Computed values

compound & space group & case & method & remark & result \\
\hline
PtSiTi & #186 & - & r2SCAN+SOC & - & electronic density of states near the Fermi level (within about 0.4 eV) 0.396 states/eV per atom \\
Ca2Ga2LaZn2 & #166 & - & optPBE-vdW & - & electronic density of states near the Fermi level (within about 0.4 eV) 0.605 states/eV per atom \\
Ge2Ni2Pd4Si & #38 & Au substituting for Pd (site 1 of 3), sublattice concentration 1/16 & HSE & - & electronic density of states near the Fermi level (within about 0.4 eV) 0.166 states/eV per atom \\
Al3Ba2Ge4Mg & #115 & neutral vacancy on the Al sublattice (4-fold site), simulation box of 30 atoms & DFT-LDA & - & electronic density of states near the Fermi level (within about 0.4 eV) 0.218 states/eV per atom \\
Hf2Pt9Sb & #123 & - & DFT-LDA & - & electronic density of states near the Fermi level (within about 0.4 eV) 0.414 states/eV per atom \\
C7Nb3TaTi3 & #160 & N substituting for C (site 5 of 7), N doping level: 14.3% & r2SCAN+SOC & - & electronic density of states near the Fermi level (within about 0.4 eV) 0.314 states/eV per atom \\
Mo4N8RuTi3 & #8 & neutral vacancy on the N sublattice (site 5 of 8), simulation box of 32 atoms & GGA-PBEsol & - & electronic density of states near the Fermi level (within about 0.4 eV) 0.414 states/eV per atom \\
L10 VIr & P4/mmm & Co substituting for V, 1 in 16 & r²SCAN & - & electronic density of states near the Fermi level (within about 0.4 eV) 0.931 states/eV per atom; near-EF spin polarization 1.27 %; net spin magnetization integrated over the cell 3.94 μ_B; largest atomic spin magnetic moment 1.597 μ_B \\
Ba2CuO3 & #71 & Hf substituting for Cu, sublattice concentration 1/5 & GGA-PBEsol & - & electronic density of states near the Fermi level (within about 0.4 eV) 0.129 states/eV per atom \\
TiAu2 & I4/mmm & Mn substituting for Ti, 1 in 9 & BLYP & - & electronic density of states near the Fermi level (within about 0.4 eV) 0.670 states/eV per atom; near-EF spin polarization 21.73 %; net spin magnetization integrated over the cell 6.977 μ_B; largest atomic spin magnetic moment 4.028 μ_B \\
Th3P4-type As4Pa3 & - & Ge substituting for As, sublattice concentration 1/16 & GGA-PBEsol & - & electronic density of states near the Fermi level (within about 0.4 eV) 1.586 states/eV per atom \\
B7N5P2 & R3m & Si substituting for P (site 2 of 2), 12.5% Si & r²SCAN & doubtful: the k-mesh, or the interpolation on it, may be too coarse & electronic density of states near the Fermi level (within about 0.4 eV) 0.069 states/eV per atom \\
Ba2Ir3O9 & #197 & F substituting for O (site 1 of 2), sublattice concentration 1/18 & BLYP & - & electronic density of states near the Fermi level (within about 0.4 eV) 0.542 states/eV per atom \\
AuFeSc2 & #123 & - & r²SCAN & - & electronic density of states near the Fermi level (within about 0.4 eV) 0.491 states/eV per atom \\
Ir8V & #139 & neutral vacancy on the Ir sublattice (next to 10 Ir and 2 V), simulation box of 27 atoms & rev-vdW-DF2 & - & electronic density of states near the Fermi level (within about 0.4 eV) 0.958 states/eV per atom \\
Ni3Pt13 & #38 & neutral vacancy on the Ni sublattice (next to 1 Ni and 11 Pt), simulation box of 32 atoms & HSE & doubtful: the run may have ended in a false, metastable or unconverged electronic or spin state & electronic density of states near the Fermi level (within about 0.4 eV) 0.625 states/eV per atom; near-EF spin polarization -17.44 %; net spin magnetization integrated over the cell 14.84 μ_B; largest atomic spin magnetic moment 1.483 μ_B \\
Ni2As & Fm-3m & Ga substituting for As, 25% Ga & r²SCAN & - & electronic density of states near the Fermi level (within about 0.4 eV) 0.693 states/eV per atom \\
Pt4SbSrZn & #2 & neutral vacancy on the Zn sublattice, simulation box of 42 atoms & HSE & - & electronic density of states near the Fermi level (within about 0.4 eV) 0.237 states/eV per atom \\
Pd5ScSi & #123 & neutral Sc self-interstitial, simulation box of 28 atoms & GGA-PBEsol & - & electronic density of states near the Fermi level (within about 0.4 eV) 0.168 states/eV per atom \\
Al3Hf12Zr & #123 & neutral interstitial C atom, simulation box of 32 atoms & r2SCAN+SOC & - & electronic density of states near the Fermi level (within about 0.4 eV) 0.889 states/eV per atom \\
AuNi4Tb & #216 & - & r²SCAN & - & electronic density of states near the Fermi level (within about 0.4 eV) 1.175 states/eV per atom; near-EF spin polarization -49.35 %; largest atomic spin magnetic moment 5.906 μ_B \\
Ge2NbSc2Ti & #115 & - & GGA-PBEsol & - & electronic density of states near the Fermi level (within about 0.4 eV) 0.781 states/eV per atom \\
ordered Sn0.3Ge0.6Si0.1 & #8 & Al substituting for Ge (site 2 of 6), sublattice concentration 1/18 & HSE & - & electronic density of states near the Fermi level (within about 0.4 eV) 0.140 states/eV per atom \\
Pt8Sb & #139 & neutral vacancy on the Pt sublattice (next to 10 Pt and 2 Sb), simulation box of 27 atoms & r²SCAN & - & electronic density of states near the Fermi level (within about 0.4 eV) 0.852 states/eV per atom \\